crystal & case & functional & remark & enthalpy minus the summed enthalpies of the isolated reactants, all at 298 K [kJ/mol] \\
\hline
pre-reaction complex of the gas-phase protolysis Ti(NH$_2$)$_2$I$_2$ + NH$_3$ → Ti(NH$_2$)$_3$I + HI & singlet spin state & PBE0-D3(BJ)//ωB97X-D3(BJ) & not checked against measurements & -63.6 \\
the product complex of the gas-phase ligand exchange Al(C2H5)3 + SiCl(CH3)3 → Al(C2H5)2Cl + Si(CH2CH3)(CH3)3 & singlet & ωB97M-V//ωB97X-D3(BJ) & not checked against measurements & -97.0 \\
pre-reaction complex of the gas-phase protolysis Zr(CH$_3$O)$_2$Cl$_2$ + CH$_3$OH → Zr(CH$_3$O)$_3$Cl + HCl & singlet spin state & r2SCAN-D4//ωB97X-D3(BJ) & not checked against measurements & -67.2 \\
reactant complex of the gas-phase protolysis TaH3Cp2 + CH3C(O)OH → TaH2(CH3C(O)O)Cp2 + H2 & singlet spin state & PBE0-D3(BJ)//ωB97X-D3(BJ) & not checked against measurements & -39.2 \\